Simulation summary

CH₃CHOH adsorbed on Ru(0001) precovered with 1.3 dmbd per nm², 1.59 nm² cell, dmbd: 2,3-dimethylbutadiene by optB88-vdW//rev-vdW-DF2 (remark: the same calculation in rev-vdW-DF2 missed its lab check on clean surfaces; the clean surface's cell may differ in width) => ΔΔE_ads vs. clean surface (positive = weaker binding) 0.06 eV